| Compound | Symmetry | Method | Remark | Result |
|---|---|---|---|---|
| NbPdGe | P63mc | PET-MAD-S 1.6 (machine-learned potential) | - | elastic constant C44 66.94 GPa; Poisson's ratio (Hill average) 0.353; longitudinal speed of sound in a polycrystal 4.902 km/s; transverse speed of sound in a polycrystal 2.337 km/s; elastic Debye temperature 309.7 K |
| HfMo3C2N2 | P-3m1, No. 164 | MACE-MPA-0 (machine-learned potential) | - | elastic constant C44 64.57 GPa; Poisson's ratio (Hill average) 0.357; longitudinal speed of sound in a polycrystal 6.721 km/s; transverse speed of sound in a polycrystal 3.165 km/s; elastic Debye temperature 478.3 K |
| Cd2Hg2SeTe3 | R3m, No. 160 | Stillinger-Weber (force field) | - | elastic constant C44 16.69 GPa; Poisson's ratio (Hill average) 0.318; longitudinal speed of sound in a polycrystal 3.157 km/s; transverse speed of sound in a polycrystal 1.632 km/s; elastic Debye temperature 171.1 K |
| KLi2LaP2 | P-3m1, No. 164 | PET-OMat-S+D3(BJ) (machine-learned potential) | - | elastic constant C44 27.71 GPa; Poisson's ratio (Hill average) 0.183; longitudinal speed of sound in a polycrystal 5.082 km/s; transverse speed of sound in a polycrystal 3.167 km/s; elastic Debye temperature 371.9 K |
| RuCu2Al | F-43m, No. 216 | DFT-HSE06 | - | elastic constant C44 113.3 GPa; Poisson's ratio (Hill average) 0.329 |
| Al4SbBi3 | P-43m, No. 215 | DFT-HSE06 | - | elastic constant C44 35.94 GPa; Poisson's ratio (Hill average) 0.255; longitudinal speed of sound in a polycrystal 3.887 km/s; transverse speed of sound in a polycrystal 2.230 km/s; elastic Debye temperature 234.0 K |
| TiCo2Ni | P4/mmm | MACE-MPA-0 (machine-learned potential) | - | elastic constant C44 154.4 GPa; Poisson's ratio (Hill average) 0.273; longitudinal speed of sound in a polycrystal 6.812 km/s; transverse speed of sound in a polycrystal 3.806 km/s; elastic Debye temperature 554.7 K |
| AuCoS2 | R-3m, No. 166 | SevenNet-l3i5 (machine-learned potential) | - | elastic constant C44 24.43 GPa; Poisson's ratio (Hill average) 0.338; longitudinal speed of sound in a polycrystal 4.190 km/s; transverse speed of sound in a polycrystal 2.073 km/s; elastic Debye temperature 267.7 K |
| B6Ge | R-3m, No. 166 | HISS | - | elastic constant C44 64.26 GPa; Poisson's ratio (Hill average) 0.246; longitudinal speed of sound in a polycrystal 9.649 km/s; transverse speed of sound in a polycrystal 5.603 km/s; elastic Debye temperature 877.8 K |
| AlZr3Ti2 | P4/mmm | EAM (force field) | - | elastic constant C44 44.63 GPa; Poisson's ratio (Hill average) 0.378; longitudinal speed of sound in a polycrystal 4.811 km/s; transverse speed of sound in a polycrystal 2.131 km/s; elastic Debye temperature 261.5 K |
| In2GaAlAs4 | P-4m2 | PET-OMAD-S (machine-learned potential) | - | elastic constant C44 37.48 GPa; Poisson's ratio (Hill average) 0.291; Vickers hardness (empirical estimate) 4.337 GPa; longitudinal speed of sound in a polycrystal 4.366 km/s; transverse speed of sound in a polycrystal 2.370 km/s; elastic Debye temperature 267.8 K |
| InGa5P4As2 | P3m1, No. 156 | GFN1-xTB (tight binding) | - | elastic constant C44 28.86 GPa; Poisson's ratio (Hill average) 0.283; Vickers hardness (empirical estimate) 5.052 GPa; longitudinal speed of sound in a polycrystal 5.020 km/s; transverse speed of sound in a polycrystal 2.762 km/s; elastic Debye temperature 321.1 K |
| Mg3AgCu2 | P4/mmm | PET-OMAD-S (machine-learned potential) | - | elastic constant C44 59.50 GPa; Poisson's ratio (Hill average) 0.299 |
| LuSi2TaO8 | I-4, No. 82 | PET-OMAD-S (machine-learned potential) | - | elastic constant C44 81.11 GPa; Poisson's ratio (Hill average) 0.300; longitudinal speed of sound in a polycrystal 6.734 km/s; transverse speed of sound in a polycrystal 3.602 km/s; elastic Debye temperature 561.1 K |
| Gd3ScO | Pm-3m | HISS | not the ground state | elastic constant C44 60.09 GPa; largest spin moment on one atom 7.262 μB; Poisson's ratio (Hill average) 0.243; longitudinal speed of sound in a polycrystal 4.264 km/s; transverse speed of sound in a polycrystal 2.485 km/s; elastic Debye temperature 281.7 K |
| Ga2AsSb | R-3m, No. 166 | PET-OMAD-S (machine-learned potential) | - | elastic constant C44 31.74 GPa; Poisson's ratio (Hill average) 0.345; longitudinal speed of sound in a polycrystal 3.775 km/s; transverse speed of sound in a polycrystal 1.835 km/s; elastic Debye temperature 222.9 K |